Computed values

Ca₂NbWO₆ [P2₁/c, monoclinic], T = 600 K by r2SCAN+U → lattice thermal conductivity along the a axis 2.9 W m⁻¹ K⁻¹, b-direction phonon thermal conductivity kph 2.8 W m⁻¹ K⁻¹, lattice thermal conductivity along [001] 2.8 W m⁻¹ K⁻¹
Pt₃In₇ [Im-3m, cubic], T = 300 K by r²SCAN → frequency at which the normalised accumulated lattice thermal conductivity reaches 50% 29 cm-1, frequency at which the normalised accumulated lattice thermal conductivity reaches 90% 74 cm-1
2H-MoS₂ [P6₃/mmc, hexagonal], T = 600 K by r2SCAN+rVV10 → 100 × F_cubic/F_harmonic at classical thermal displacements 16, 4ph percentage of the scattering rate of heat-carrying modes 4, percentage of κ_lat carried by phonon coherences 0.00
Sr₃Be₂O₅ [P2₁/c, monoclinic] by r²SCAN → lattice vibrational free energy at 50 K 71 meV per atom, lattice vibrational free energy at 100 K 69 meV per atom, lattice vibrational free energy at 200 K 58 meV per atom, lattice vibrational free energy at 298 K 40 meV per atom, lattice vibrational free energy at 600 K -52 meV per atom, lattice vibrational free energy at 1000 K -227 meV per atom